Calculated properties

PET-MAD-S 1.6 (machine-learned potential) run on Ca3SbBr3 (Pm-3m, cubic) finished: enthalpy of formation = -2.04 eV/atom
N12 run on Pb2Zn2SeSTe2 (Pm) finished: enthalpy of formation = -0.37 eV/atom
PET-OMat-S+D3(BJ) (machine-learned potential) run on Ga5P2Sb3 (I-4m2) finished: enthalpy of formation = -0.15 eV/atom
RPA@r2SCAN run on PtH2Br2 (Cmmm, orthorhombic) (remark: doubtful: it includes the strain energy of another functional's geometry) finished: enthalpy of formation = 0.13 eV/atom
BLYP+D3 run on Rb4H4TeS3 (Cm, monoclinic) finished: enthalpy of formation = -0.89 eV/atom
LDA run on Be4SeO7 (F-43m) finished: enthalpy of formation = -2.24 eV/atom
optB88-vdW run on LaGaSe2 (P21, monoclinic) finished: enthalpy of formation = -1.47 eV/atom
WC run on SnPb2O6 (C2/m, monoclinic) finished: enthalpy of formation = -1.05 eV/atom
PET-OMAD-S (machine-learned potential) run on CsK2I3 (P-3m1, trigonal) finished: enthalpy of formation = -1.61 eV/atom
rVV10 run on BaMnSi (P4/nmm, tetragonal) finished: enthalpy of formation = -0.24 eV/atom
PET-OMat-S+D3(BJ) (machine-learned potential) run on RuGa3 (P42/mnm, tetragonal) finished: enthalpy of formation = -0.33 eV/atom
r2SCAN run on ordered Hg0.25Zn0.75S0.25Te0.75 (R3m, rhombohedral) finished: enthalpy of formation = -0.49 eV/atom
r2SCAN+rVV10 run on Sr2SnS3Se (Ama2) finished: enthalpy of formation = -1.65 eV/atom
PBEsol run on Ti3MoC2N2 (P4mm, tetragonal) finished: enthalpy of formation = -1.20 eV/atom
PBEsol run on ordered Mg2Sn0.5Ge0.5O4 (P3m1, trigonal) finished: enthalpy of formation = -2.23 eV/atom
WC run on ordered Mg0.25Zn0.75Se (Pm, monoclinic) (remark: doubtful: it includes the strain energy of another functional's geometry) finished: enthalpy of formation = -0.79 eV/atom
r2SCAN run on YAgZn2 (Fm-3m) finished: enthalpy of formation = -0.30 eV/atom
vdW-DF-C09 run on MgW4AlC2 (P-6m2, hexagonal) finished: enthalpy of formation = 0.06 eV/atom
SCAN run on ordered Hf0.5Ti0.5Al2 (F-43m, cubic) finished: enthalpy of formation = -0.41 eV/atom
r2SCAN run on TiMoCu (P4/nmm, tetragonal) finished: enthalpy of formation = -0.17 eV/atom
r2SCAN+rVV10 run on HgSc2SeTe3 (P1) (remark: doubtful: it includes the strain energy of another functional's geometry) finished: enthalpy of formation = -0.92 eV/atom
rev-vdW-DF2 run on TiAuAl (F-43m, cubic) finished: enthalpy of formation = -0.50 eV/atom
LDA run on In3GaB2P6 (P3m1) (remark: doubtful: it includes the strain energy of another functional's geometry) finished: enthalpy of formation = 0.02 eV/atom
r2SCAN+D3(BJ) run on BaTiN2 (I-42d, tetragonal) finished: enthalpy of formation = -1.51 eV/atom
LDA run on SrGa2P2 (P63/mmc) finished: enthalpy of formation = -0.70 eV/atom
r2SCAN run on Y2GaGe (Amm2, orthorhombic) finished: enthalpy of formation = -0.93 eV/atom
HSE06 run on ordered In0.2Ga0.8N (I-4m2, tetragonal) finished: enthalpy of formation = -0.39 eV/atom
MACE-MPA-0 (machine-learned potential) run on TaCu2In (Fm-3m, cubic) finished: enthalpy of formation = 0.17 eV/atom
r2SCAN run on Mg2Y6GaSi3 (I4mm) finished: enthalpy of formation = -0.42 eV/atom
PBEsol run on CsLiS (P63/mmc) finished: enthalpy of formation = -1.16 eV/atom
PET-OMAD-S (machine-learned potential) run on SrLaNaSSe2 (Cmcm, orthorhombic) finished: enthalpy of formation = -1.68 eV/atom
RPA@r2SCAN run on SnCdS2 (C2, monoclinic) (remark: doubtful: it includes the strain energy of another functional's geometry) finished: enthalpy of formation = -0.60 eV/atom